DFT results

crystal, space group, case, method, remark, mean electron effective mass [m_e]
monoclinic Ga2AlP3, Cm, +2% biaxial strain parallel to (010), WC, -, 0.28
CdZnGeSe4, I-4, -3% biaxial strain in the (001) plane, TASK, -, 0.25
trigonal La2CCl2, P-3m1, -, LDA, -, 0.52
monoclinic C2H8IN, C2/m, at 3 gigapascals, r2SCAN+D3(BJ), doubtful, 0.68